[transition-state theory on HSE06-D3(BJ)//r2SCAN+rVV10] OH-terminated SiO2(101) (α-cristobalite, single silanols, 4.9 OH nm⁻²), etch step (*O)3SiF + HF(g) → (*O)2SiF2 + *OH (HF breaking the Si-O back bond; biaxially strained by -4%), 1.50 nm² cell (remark: r2SCAN+rVV10 missed its lab check on barriers): log base 10 of the number of barrier crossings per second per open site from the gas at 250 °C and 1 Torr = -8.0, log base 10 of the number of barrier crossings per second per open site from the gas at 600 °C and 1 Torr = -3.7, log10(k/s⁻¹) for barrier crossing from the adsorbed state at 25 °C = -15.9, log10(k/s⁻¹) for barrier crossing from the adsorbed state at 250 °C = -3.8, log10(k/s⁻¹) for barrier crossing from the adsorbed state at 600 °C = 2.7